Crystal  Case  Method  Remark  Segregation energy E_seg (zero: solute substituting in bulk HfO2, negative: bound) [eV]
monoclinic HfO2 (110) twin boundary, Si on Hf site  substituting on the most open Hf site, charge 0, one solute atom per 1.15 nm²  r2SCAN  not checked against measurements  -1.21